[r2SCAN] Ir4O15Sr7 (P21): average Bader volume of Sr = 16.5 Å3, average Bader volume of Ir = 11.7 Å3, average Bader volume of O = 13.3 Å3
[r2SCAN] La4W3N10 (I4/mmm): lanthanum 5d density of states at the Fermi energy per eV per lanthanum atom = 0.046, lanthanum 4f density of states at the Fermi energy per eV per lanthanum atom = 0.033, tungsten 5d density of states at the Fermi energy per eV per tungsten atom = 0.044, nitrogen 2p density of states at the Fermi energy per eV per nitrogen atom = 0.26
[r2SCAN+U] F6KRb2V (C2/m): NN V–F separation = 1.94 angstrom, NN K–F separation = 2.53 angstrom, NN Rb–F separation = 2.85 angstrom
[r2SCAN] NaBa3TaO6 (R-3c): sodium electric field gradient (Vzz) = -1.69 ×10²¹ V/m², Na-site field-gradient asymmetry parameter = 0.00, Na quadrupolar coupling constant CQ (absolute value) = 4.25 MHz, highest ν_NQR(Na) = 2.12 MHz, barium electric field gradient (Vzz) = -12.4 ×10²¹ V/m², Ba-site field-gradient asymmetry parameter = 0.59